Simulation summary

Compound & Symmetry & Case & Theory & Computed energy gap [eV] & expt. \\
\hline
ZrSnTe4 & P3m1 & - & HSE12+SOC & 0.00 & - \\
cotunnite HfO$_{2}$ & Pnma & -3% uniaxial strain along [010], other dimensions held & hybrid DFT (HSE06) & 4.68 & HfO2 (phase not stated): band gap = 6.0 eV (gate oxide) \\